We ran B3LYP-D4/C-PCM with no outer waters on [Co(C2H8N2)2(H2O)2]2+ in water (octahedral, quartet, ligand bound by 4 amine N; ligand, in any protonation state: ethylenediamine) and found that its shortest bond length from Co to the ligand's amine N is 2.157 Å, its longest bond length from Co to the ligand's amine N is 2.168 Å and its Co–O distance to the aqua ligand is 2.201 Å.